{"compound": "Cu2MgSiO4", "space_group": "P-3m1", "method": "SevenNet-l3i5 (machine-learned potential)", "frequency of the lowest Γ-point optical mode (negative values denote imaginary frequencies) [cm^-1]": 59.50}
{"compound": "hafnium silicate", "space_group": "F-43m", "method": "PBEsol", "frequency of the lowest Γ-point optical mode (negative values denote imaginary frequencies) [cm^-1]": 54.32, "average electronic part of the relative permittivity": 2.243, "long-wavelength index of refraction (isotropic average)": 1.498, "optical anisotropy Δn (ne − no)": 0.000, "experiment": "HfSiO4 (phase not stated): electronic permittivity = 3.8"}
{"compound": "AlInN2 (aluminum indium nitride)", "space_group": "Cm", "system": "under biaxial strain of +1.5% in the (001) plane, other dimensions fixed", "method": "r2SCAN", "frequency of the lowest Γ-point optical mode (negative values denote imaginary frequencies) [cm^-1]": 99.76, "average electronic part of the relative permittivity": 5.683, "long-wavelength index of refraction (isotropic average)": 2.384}
{"compound": "WPdSi (tungsten palladium silicide)", "space_group": "Cm", "method": "PET-OMAD-S (machine-learned potential)", "frequency of the lowest Γ-point optical mode (negative values denote imaginary frequencies) [cm^-1]": 47.51}